Computed values

compound  system  functional  remark  desorption energy [eV]
H-covered 4H-SiC(0001) surface with steps one bilayer high  reaction H* → H(g) (desorption of a radical) at a surface C atom at a step's edge, 2.62 nm² cell  rev-vdW-DF2//r²SCAN+rVV10  not checked against measurements  4.53
otherwise clean GaAs(110) surface  reaction Ga(CH3)2* → GaCH3* + CH3(g) (desorption of a radical) at a surface As atom, 1.35 nm² cell  r²SCAN+rVV10  not checked against measurements; includes a rearrangement of the surface  2.65